Calculations on the reaction Ti(CH3)Cl3* → TiCl3* + CH3* on Si-terminated C54-TiSi2(111) with RPBE//rev-vdW-DF2 (remark: this method puts whole depositions too far uphill) yield a reaction energy at infinite separation of the adsorbed species of -0.34 eV.
With r2SCAN+rVV10//rev-vdW-DF2, we obtain for cyclo[CCHCHCHCH] adsorbed on Rh(111) precovered with 3.0 I per nm² (1.01 nm² surface supercell) (remark: the same calculation in rev-vdW-DF2 missed its lab check on clean surfaces; the slab's lower magnetic state isn't used) a ΔE_form (ref. CH₄(g) and H₂(g)) of 5.44 eV and a ΔΔE_ads vs. clean surface (positive = weaker binding) of 0.13 eV.
Calculations on the gas-phase dissociative ionization e⁻ + GeMe3(tBu) → GeMe2(tBu)⁺ + CH3 + 2 e⁻ with r2SCAN-D4//ωB97X-D3(BJ) (remark: not checked against measurements) yield a thermochemical threshold Eth(0 K) of 9.34 eV.
Calculations on cyclo[CH(SiI₂)CHCHCHCH]* -> (Cp)* + SiI₂* on Ni/Si-terminated NiSi(111) with harmonic transition-state theory on RPBE//rev-vdW-DF2 yield a log10 of the rate constant of the forward reaction in s⁻¹ at 200 °C of 8.0, a log10 of the rate constant of the forward reaction in s⁻¹ at 300 °C of 9.1 and a log10 of the rate constant of the forward reaction in s⁻¹ at 400 °C of 9.8.
Calculations on Al(Me-amd)I adsorbed on Al/Ni-terminated NiAl(110) (Me-amd: N,N'-dimethylacetamidinate) with rev-vdW-DF2 (remark: this method missed its lab check) yield a ΔEf (vs. Al(s), CH₄(g), NH₃(g), HI(g), H₂(g)) of 0.69 eV.
With optB88-vdW//r2SCAN+rVV10, we obtain for the reaction HfCl4 → HfCl4* (between the inhibitors) at a full inhibitor layer of 3-hexyne (bound by hexyne → C6H9* + ½ H2; 3.3 per nm²), less one molecule per cell, on bare Mo(110) (1.54 nm² cell) (remark: not checked against measurements; the top may be a constrained point on the way into the layer) a transition-state energy referenced to the reactants at infinite separation of -0.23 eV and a transition-state energy relative to the adsorbed state of 0.42 eV.
Calculations on nitrogen substituting for oxygen in amorphous indium zinc oxide with In:Zn = 5:1 (at the oxygen site whose three bonds to indium measured 2.04, 2.07 and 2.11 Å before defect formation) with HISS (remark: a learned potential made the glass; not checked against measurements, and a related check on crystals missed; one site in one model) yield an energy of the oxygen vacancy filling reaction with half a molecule of N₂ (defect charge 0 unfilled and -1 filled, Fermi level at the conduction band minimum, negative if favoured) of 1.19 eV and an energy of the oxygen vacancy filling reaction with half a molecule of N₂ (defect charge +2 unfilled and -1 filled, Fermi level at the conduction band minimum, negative if favoured) of 0.74 eV.
With r2SCAN on r2SCAN+rVV10 geometries, we obtain for a Br atom (bonded to H, and to Hf of the surface; donating an H bond to O) of intact adsorbed HBr on hydroxylated monoclinic HfO₂ (1̄11) facet with 2.3 terminal OH and 2.3 μ-OH groups per nm² (adsorption density 0.76 nm⁻²) (remark: at best metastable, as a reacted form is lower) a ground-state Bader charge of Br of -0.35 e, a q_Bader(Br) with the core hole (hole charge included) of 0.26 e and an extra electrons in the adsorbate's Bader volumes with the core hole relative to the ground state (overestimate of charge transfer) of 0.21.